DFT results

| Compound | Symmetry | Case | Functional | Remark | Result |
|---|---|---|---|---|---|
| LaGa₂Ge₂ | P-3m1, #164 | - | r2SCAN meta-GGA | - | out-of-plane (c-axis) ρλ product 67.20 10⁻¹⁶ Ω m² |
| Zr₂RuCo₃ | R-3m, #166 | - | HSE06 hybrid DFT | - | C44 65.92 GPa; Poisson's ratio (Voigt–Reuss–Hill average) 0.346; polycrystalline longitudinal sound velocity 5.787 km/s; shear sound speed (polycrystalline) 2.811 km/s; ΘD (elastic) 390.5 K |
| CaC₄S₄ | I4₁/amd, #141 | - | r2SCAN meta-GGA | - | static relative permittivity 8.4 |
| MgLiCuSnS₄ | I-4, #82 | +1% isotropic strain within the (001) plane | r2SCAN meta-GGA | without LO-TO splitting | highest phonon wavenumber at q = 0 (without LO–TO splitting) 377 cm^-1 |
| ScCuOSe | P4/nmm | - | DFT (PBEsol) | - | static relative permittivity 30.1 |
| CaRhO₆Br | P312, #149 | - | r2SCAN meta-GGA | without LO-TO splitting | highest phonon wavenumber at q = 0 (without LO–TO splitting) 695 cm^-1 |
| Ir₃Si₂Al | P4/mmm, #123 | - | HSE06 hybrid DFT | - | density of electronic states g(E) within roughly 0.2 eV on either side of the Fermi level 0.220 states/eV per atom |
| Ba₃As₂P₄N₈O₆ | P-1, #2 | +2.4% [001] uniaxial strain | TM | - | calculated energy band gap 3.68 eV |
| stibnite Sb2S3 | Pnma | -1% uniaxial strain along [001] | r2SCAN+D3(BJ) | - | softest optical mode frequency at q = 0 (negative if unstable) 23.74 cm^-1 |
| Cs2Ac2Se3S | Pm | - | DFT (PBEsol) | doubtful | electron effective mass m* 0.52 m₀ |
| InGa₃P₃Sb | Pm, #6 | - | MACE-MPA-0 (machine-learned potential) | - | cell volume per atom 24.5 Å^3/atom |
| In₂SiGeO₇ | Imma, #74 | - | r2SCAN meta-GGA | - | crystallographic density Dx 6.667 g/cm^3; average nearest-neighbor distance ⟨dNN⟩ 1.888 Å; unit-cell edge length a 6.690 Å; b-axis lattice constant 6.857 Å; unit cell dimension c 9.607 Å; mean nearest-neighbour (NN) distance of silicon for a coordination number of 6 1.793 Å |